Task: estimate the PBE result for BaCaSi4 in P-3m1.
Answer: calculated VBM–CBM gap 0.00 eV

Q: What does PBE+D3(BJ) give for InGaSeS in P3m1 (at 2 GPa)?
A: The volume per atom is 24.0 Å^3/atom.

Q: What does PBEsol+SOC give for indium bismuthide (InBi) in P4/nmm, tetragonal (+1.2% [001] uniaxial strain)?
A: The density of states N(E) averaged over approximately E_F ± 0.2 eV is 0.188 states/eV per atom and the average band velocity magnitude at E_F is 4.840 10⁵ m/s.

Q: What does r²SCAN give for C14 HfFe2 (at 15 GPa)?
A: The density of states N(E) averaged over approximately E_F ± 0.4 eV is 0.515 states/eV per atom, the spin polarization near E_F is -2.90 % and the maximum atom-resolved spin moment is 2.233 Bohr magnetons.

Q: What does LDA give for lithium oxide (Li2O) in Pn-3m, cubic?
A: The min. optical phonon freq. at Γ (imag. as negative) is -115.3 1/cm.

Task: estimate the rev-vdW-DF2 result for CdCuO2 in P4/mmm.
Answer: E_form -0.84 eV per atom

Q: What does vdW-DF-cx give for Hf3CN2 in Cmcm, orthorhombic (remark: doubtful: it includes the strain energy of another functional's geometry)?
A: The E_form is -1.75 eV per atom.

Q: What does PBE give for ordered Ga0.5Al0.5N in F-43m, cubic?
A: The mass density is 4.622 g/cm3, the mean nearest-neighbour (NN) spacing is 1.921 angstrom and the cell length a is 8.950 angstrom.

Q: What does PBE give for In3PAsSb in P3m1, trigonal?
A: The E_form is -0.16 eV per atom.

Q: What does GW (G0W0@PBE) give for BaAg2S2 in P-3m1?
A: The calculated VBM–CBM gap is 1.64 eV.

Q: What does PBE give for HfWVC3 in P-3m1 (at 10 GPa)?
A: The density of states N(E) averaged over approximately E_F ± 0.4 eV is 0.420 states/eV per atom.

Task: estimate the r2SCAN+rVV10 result for Al4C2Sn in R3m, rhombohedral.
Answer: density of states N(E) averaged over approximately E_F ± 0.2 eV 0.207 states/eV per atom